{"compound": "ω-WB2", "system": "O-on-B substitution (site 3 of 3), O doping level: 12.5%", "method": "r2SCAN", "electronic DOS in a window of about ±0.4 eV centered on the Fermi energy [states/eV per atom]": 0.320}
{"compound": "SnSi2", "space_group": "I4/mmm", "system": "neutral Sn-on-Si antisite defect, Sn-rich limit, 27-atom supercell", "method": "PBEsol", "energy of formation [eV]": 0.49}
{"compound": "Ga3In2As4Sb(0 1 0)", "space_group": "Cm", "system": "8.4 Å thick film", "method": "PBE", "E_vac − E_VBM [eV]": 4.80}
{"compound": "alpha-Ga2O3(0001)", "space_group": "R-3c", "system": "9.0 Å thick film", "method": "HSE06@PBE", "calculated lowest direct band-gap energy E_dir [eV]": 4.675, "experiment": "bulk Ga2O3 (corundum, R-3c): smallest direct gap 5.32 eV"}